SiHI2 adsorbed on the Ni/Si-terminated (111) surface of NiSi at an acetylacetonate precoverage of 1.9 nm⁻², 1.54 nm² cell, acac: acetylacetonate
functional: rev-vdW-DF2
shortest bond between an Si atom of the adsorbate and an Si atom of the surface: 2.41 Å
longest I–Si bond in the adsorbed species: 2.53 Å
d_Si–H of the adsorbed species: 1.49 Å

SiHCl2 adsorbed on Si-terminated tetragonal MoSi2(112) precovered with 2.4 (CH3)3CN per nm², 1.65 nm² cell
functional: rev-vdW-DF2
remark: the layer rearranges into a higher form than its reference, and a lower one may exist
shortest bond between an Si atom of the adsorbate and an Si atom of the surface: 2.38 Å
longest Cl–Si bond in the adsorbed species: 2.11 Å
d_Si–H of the adsorbed species: 1.49 Å